Simulation summary

Ba$_5$Co$_2$Nb$_2$O$_{14}$ in P$\bar{3}$m1, no. 164 | r2SCAN+U | magnetic moment: 0.00 μB per atom
AgNb2Se4 in P3m1 | vdW-DF-cx | magnetic moment: 0.00 μB per atom
TlBiSbTe$_2$ in R$\bar{3}$m, no. 166 | r2SCAN+rVV10 | magnetic moment: 0.00 μB per atom
Sr2Pt2In in C2/c | PBE | magnetic moment: 0.00 μB per atom
MoCoB in Pnma, no. 62 | r2SCAN | magnetic moment: 0.00 μB per atom
MgOs$_2$Si$_2$ in I4/mmm, no. 139 | r2SCAN+rVV10 | magnetic moment: 0.00 μB per atom
hexagonal HgO in P3121 | r2SCAN+D4 | magnetic moment: 0.00 μB per atom
Ba$_2$SrMnTc$_2$O$_9$ in R$\bar{3}$m, no. 166 | r2SCAN+U | magnetic moment: 0.00 μB per atom